Q: What does r2SCAN+D3(BJ) give for GaTlSTe (P3m1)?
A: The mean density of states in a window of roughly ±0.2 eV centred on EF is 0.082 states/eV per atom.

Q: What does r²SCAN give for Al2PdFe2B2 (Cmmm) (-2.4% (001) biaxial strain)?
A: The mean density of states in a window of roughly ±0.2 eV centred on EF is 0.292 states/eV per atom, the spin polarization near the Fermi level is 11.60 % and the maximum atom-resolved spin moment is 1.534 Bohr magnetons.

Q: What does AM05 give for Al4CuCo3 (P4/mmm)?
A: The mean density of states in a window of roughly ±0.2 eV centred on EF is 0.391 states/eV per atom.

Task: estimate the OFR2 result for Ni2PtCo3W2 (Pmm2).
Answer: mean density of states in a window of roughly ±0.2 eV centred on EF 0.776 states/eV per atom

Task: estimate the r²SCAN result for In2Sc2La2O (I4/mmm) (remark: doubtful: the average over energy may be far from the value at the Fermi level itself, and can even change the other way).
Answer: mean density of states in a window of roughly ±0.2 eV centred on EF 0.454 states/eV per atom

Q: What does HSE give for Fe3As (Pm-3n)?
A: The mean density of states in a window of roughly ±0.2 eV centred on EF is 0.250 states/eV per atom, the spin polarization near the Fermi level is -39.50 % and the maximum atom-resolved spin moment is 3.063 Bohr magnetons.

Task: estimate the GAM result for Rh3Pt2Co2 (R3m).
Answer: mean density of states in a window of roughly ±0.2 eV centred on EF 1.335 states/eV per atom, spin polarization near the Fermi level -24.79 % and maximum atom-resolved spin moment 2.082 Bohr magnetons

Task: estimate the GGA-PBEsol result for Zr4SiN5 (R-3m) (at 2 GPa).
Answer: mean density of states in a window of roughly ±0.2 eV centred on EF 0.341 states/eV per atom

Task: estimate the r²SCAN result for Al3Co3MoW (Pmm2).
Answer: mean density of states in a window of roughly ±0.2 eV centred on EF 0.415 states/eV per atom, spin polarization near the Fermi level -4.11 % and maximum atom-resolved spin moment 1.890 Bohr magnetons

Q: What does LDA give for PbCo2Mn (Fm-3m)?
A: The mean density of states in a window of roughly ±0.2 eV centred on EF is 0.410 states/eV per atom, the mean Fermi speed is 4.825 10⁵ m/s, the spin polarization near the Fermi level is 56.01 % and the maximum atom-resolved spin moment is 3.226 Bohr magnetons.

Task: estimate the GGA-PBEsol result for Al5IrTa2 (C2/m).
Answer: mean density of states in a window of roughly ±0.2 eV centred on EF 0.528 states/eV per atom

Q: What does PBEsol+D3(BJ) give for BaAuSn3 (I4mm)?
A: The mean density of states in a window of roughly ±0.2 eV centred on EF is 0.289 states/eV per atom.

Q: What does OFR2 give for Sn2InNi2 (P3m1)?
A: The mean density of states in a window of roughly ±0.2 eV centred on EF is 0.493 states/eV per atom.

Task: estimate the r2SCAN-L result for Co8Ir (I4/mmm) (at 4 GPa).
Answer: mean density of states in a window of roughly ±0.2 eV centred on EF 1.107 states/eV per atom, spin polarization near the Fermi level -59.70 % and maximum atom-resolved spin moment 1.711 Bohr magnetons

Q: What does r²SCAN give for Sn4ZnCu3La2 (P-4m2) (-0.75% (001) biaxial strain)?
A: The mean density of states in a window of roughly ±0.2 eV centred on EF is 0.322 states/eV per atom, the elastic strain energy is 1.091 meV/atom and the average in-plane normal stress (+ tensile, − compressive) is -0.843 GPa.

Q: What does MN15-L give for SnHf2 (I4/mmm) (-1.5% (001) biaxial strain) (remark: doubtful: the average over energy may be far from the value at the Fermi level itself, and can even change the other way)?
A: The mean density of states in a window of roughly ±0.2 eV centred on EF is 0.485 states/eV per atom.